Q: What does DFT (PBEsol) give for TiO2(B) (C2/m, No. 12) (-1% biaxial strain parallel to (001))?
A: The total energy per atom referenced to zero strain is 3.006 meV/atom and the ⟨σ_∥⟩ (tension positive) is -3.742 GPa.

Q: What does DFT (LDA) give for MgTe2 (P6_3/mmc, No. 194)?
A: The density of electronic states g(E) within roughly 0.2 eV on either side of the Fermi level is 0.182 states/eV per atom.

Q: What does DFT (LDA) give for InGa4AlSb6 (Cm, No. 8) (-1.5% biaxial strain parallel to (001))?
A: The volume per atom is 28.3 A^3/atom.

Task: estimate the PBE+rVV10L result for Zr3N (R-3c) (-2.25% biaxial strain in the (0001) plane).
Answer: density of states at the Fermi energy 0.864 states/eV per atom